{"formula": "Pt2CuSi", "sg": "Pnma", "case": "(101) face", "xc": "DFT (r2SCAN)", "surface energy [J/m²]": 1.4}
{"formula": "Cu2Ti3O8", "sg": "C2/m", "case": "(111) surface", "xc": "r2SCAN+U+rVV10", "surface energy [J/m²]": 0.9}
{"formula": "BaMg2ZnGa2Ge2O10F2", "sg": "C2", "case": "carriers: electrons", "xc": "HSE06 with spin-orbit coupling where it matters, at 300 K", "density-of-states mass of the electrons in HSE06 [mₑ]": 0.41}
{"formula": "Rb2SiO3", "sg": "Cmcm", "xc": "hybrid DFT (HSE06)", "calculated least direct gap [eV]": 5.27}
{"formula": "BaTi10Ga26O5", "sg": "I4/mmm", "case": "(001) face", "xc": "DFT (r2SCAN)", "surface energy [J/m²]": 0.5}
{"formula": "TcTe7S4O27F", "sg": "P1", "xc": "hybrid DFT (HSE06)", "calculated band gap [eV]": 3.8}
{"formula": "MnCoPdSn", "sg": "F-43m", "xc": "DFT (r2SCAN)", "largest atomic moment [μB]": 3.98, "magnetisation [T]": 1.13, "size of the spin polarisation at Fermi level [%]": 28, "lead of parallel spins over the best other order [meV per magnetic atom]": 106}
{"formula": "Mg4Cd4O(O2)F12", "sg": "R3m", "xc": "r2SCAN+rVV10", "energy of formation [eV per atom]": -2.9}